Simulation summary

CmTe2O5Br (space group I4/mmm); r2SCAN+rVV10; energy of formation -1.83 eV per atom
PdPt₇Si₂ (space group I4/mmm); r2SCAN meta-GGA; colour CIELAB (L*) 80; colour CIELAB (a*) 3; colour CIELAB (b*) 4; colour CIELAB (C*) 5
LaAu₂GaAl₄ (space group P4/nmm); r2SCAN meta-GGA; interband ε2 (3 eV) 19; interband ε2 (5 eV) 7.8
LaMgFe2O6 (space group P1); HSE06 hybrid DFT; theoretical least direct gap 0.72 eV
Fe₄Rh₄Pd₅ (space group I4/m); r2SCAN meta-GGA; site moments (Fe) 3.42 μB; site moments (Rh) 0.95 μB
Sr2LaRh (space group R3m); r2SCAN meta-GGA; electrons outside the atoms per formula unit 0.05
SrLa₄N₅ (space group Immm); r2SCAN meta-GGA; volume 18.6 Å³ per atom
AgCrTiS₄ (space group P1); r2SCAN meta-GGA; electrons per atom (filled shells, S 3p) 4.7; band centre from the valence band top (filled shells, S 3p) -3.02 eV
RbMn₂PuCl₈ (space group R32); r2SCAN+U+rVV10; distance to the next valence band of its spin 0.23 eV; distance to the valence top of the other spin 1.49 eV
Ba₆PdS₅ (space group C2/m); r2SCAN+rVV10 shifted to the HSE06 gap; refractive index at 589 nm (perpendicular to the bc plane) 2.75; refractive index at 589 nm (along b) 2.77; refractive index at 589 nm (along c) 2.79
laurite (RuS₂); r2SCAN meta-GGA; bulk over shear modulus 1.39; longitudinal sound speed 7.64 km/s; transverse sound speed 4.64 km/s; mean sound speed 5.12 km/s; Debye temperature 620 K; minimum lattice thermal conductivity 1.6 W/(m K)
InGaWO6 (space group P-31c); r2SCAN meta-GGA; hole mass (in the ab plane) 7.7 m_e; hole mass (along c) 2.1 m_e
Li₂FeF₄ (space group P2₁/c); r2SCAN+U; hole mass (along b) 47 m_e
Y3GaS6 (space group Cmc21); r2SCAN meta-GGA; field gradient Vzz (Ga) -2.59 ×10²¹ V/m²; field gradient's asymmetry (Ga) 0.88; quadrupole coupling size (Ga) 10.7 MHz; highest NQR line (Ga) 6.02 MHz
DyFe2PaO8 (space group I-4m2); r2SCAN+U; electron density of states mass 7.2 m_e; effective density of conduction states at 300 K 4.8e+20 per cm³; distance to the next conduction band of its spin 0.09 eV; hole mass 1.5 m_e; hole density of states mass 2.2 m_e; effective density of valence states at 300 K 8.3e+19 per cm³
Rb₂PaUO₆ (space group P4/mmm); r2SCAN meta-GGA; electron density of states mass 6.1 m_e; effective density of conduction states at 300 K 3.8e+20 per cm³; distance to the next conduction band of its spin 0.00 eV; hole density of states mass 35 m_e; effective density of valence states at 300 K 5.1e+21 per cm³; distance to the next valence band of its spin 1.57 eV
SrYAgS₃ (space group C2/m); r2SCAN meta-GGA; hole mass (along b) 0.33 m_e; hole mass (along c) 0.69 m_e; hole mass (normal to the bc plane) 29 m_e
La₈IrAl₂ (space group C2/m); r2SCAN meta-GGA; mean Bader basin volume (La) 28.9 Å³; mean Bader basin volume (Ir) 34.3 Å³; mean Bader basin volume (Al) 35.7 Å³
C₁₈H₁₃Cl₂NO₃ (space group P-1); r2SCAN+rVV10; electron density of states mass 5.2 m_e; effective density of conduction states at 300 K 3e+20 per cm³; distance to the next conduction band 0.05 eV; hole mass 18 m_e; hole density of states mass 10 m_e; effective density of valence states at 300 K 8.4e+20 per cm³
Sr₂NiSn₃ (space group Fmmm); r2SCAN meta-GGA; interband ε2 (3 eV) 10; interband ε2 (5 eV) 5.9
Sr3Cr2O8 (space group P1); r2SCAN+U; density 4.56 g/cm³
Tl₃Ce₃InS₈ (space group R-3m); r2SCAN+rVV10; volume 28.4 Å³ per atom
C₁₆H₁₉ClFN (space group P-1); HSE06 hybrid DFT; theoretical least direct gap 5.10 eV; theoretical band gap with spin-orbit coupling 5.10 eV
Ba₂LaZnSe₅ (space group Cmc2₁); r2SCAN+rVV10; field gradient Vzz (La) -8.67 ×10²¹ V/m²; field gradient's asymmetry (La) 0.35; quadrupole coupling size (La) 43.2 MHz; highest NQR line (La) 9.14 MHz; field gradient Vzz (Zn) 2.28 ×10²¹ V/m²; field gradient's asymmetry (Zn) 0.61
Lu₂Cu₂In (space group P4/mbm); r2SCAN meta-GGA; bulk modulus 86 GPa
Sc₃IrCu₂ (space group P-3m1); r2SCAN meta-GGA; width of hyperbolic range 0.00 eV; mean interband ε2 from 800 to 2500 nm 28
Cs₂CdH₄ (space group Pnma); r2SCAN meta-GGA; volume 23.5 Å³ per atom
Mo₆Fe₆C (space group Fd-3m); r2SCAN meta-GGA; nearest neighbours (Mo–C) 2.14 Å; nearest neighbours (Fe–Fe) 2.38 Å
Au8In2Sb (space group C2/m); r2SCAN meta-GGA; interband ε2 (0.5 eV) 117; interband ε2 (0.75 eV) 73; interband ε2 (1 eV) 53; interband ε2 (1.25 eV) 43; interband ε2 (1.5 eV) 33; interband ε2 (2 eV) 20
Hf₄Ni₂Al₅ (space group P2/m); r2SCAN meta-GGA; unscreened plasma energy of free electrons 3.44 eV; least unscreened plasma energy over polarisations 2.79 eV; lowest plasmon 16.64 eV; sunlight absorbed by an opaque piece 42 %; daylight through a 10 nm film 20 %; width of hyperbolic range 0.00 eV
Sc6MgBi2 (space group P-62m); r2SCAN meta-GGA; unscreened plasma energy of free electrons 2.03 eV; least unscreened plasma energy over polarisations 1.63 eV; lowest plasmon 13.56 eV; sunlight absorbed by an opaque piece 52 %; daylight through a 10 nm film 39 %; width of hyperbolic range 0.00 eV
Cu₂NiO₄ (space group C2/c); r2SCAN+U (remark: Some of its fitted couplings may be false, so none of these values can be relied on); mean spins with what they induce (Ni) 2 μB